Simulation summary

formula	case	method	remark	total ionization cross section at an incident electron energy of 50 eV [Å²]	total ionization cross section at an incident electron energy of 70 eV [Å²]	total ionization cross section at an incident electron energy of 100 eV [Å²]	total ionization cross section at an incident electron energy of 200 eV [Å²]	total ionization cross section at an incident electron energy of 500 eV [Å²]	total ionization cross section at an incident electron energy of 1000 eV [Å²]
gaseous Bi(vinyl)	name: vinylbismuth	binary-encounter-Bethe (BEB) theory on G0W0 levels//ωB97X-D3(BJ)	not checked against measurements	10.7	10.6	9.82	7.26	4.04	2.40